First-principles data

At the r2SCAN level, cubic perovskite TlCdCl3 shows a calculated least direct gap of 3.46 eV.
According to HSE06, CsSr2Nb3O10 (P4/mmm, #123) has a calculated least direct gap of 3.35 eV.
According to HSE06, CaCu2O2 (I-42d, #122) has a calculated least direct gap of 3.07 eV.
According to HSE06, TaI3Br2 (P6_3/mmc, #194) has a calculated least direct gap of 2.87 eV.
According to HSE06, TaNbS2Cl6 (Cc, #9) has a calculated least direct gap of 2.04 eV.
According to HSE06, Ba2Mn3As4 (Amm2, #38) has a calculated least direct gap of 0.73 eV.
According to HSE06, Y2O2Te (I4/mmm) has a calculated least direct gap of 3.04 eV, a density of 5.88 g/cm³ and an energy above competing phases of -102 meV/atom.
According to HSE06, Bi2O2S (Pnnm) has a calculated least direct gap of 1.99 eV.